Simulation summary

With PET-OMat-S (machine-learned potential), we obtain for rhombohedral Ag8In3Sn [R3m] a volume per atom of 20.8 Å³ per atom.
With PET-OMat-S (machine-learned potential), we obtain for rhombohedral Sn2Ge2SSeTe2 [R3m] a lowest optical-branch frequency at the BZ center (negative for an imaginary mode) of 35.74 cm-1.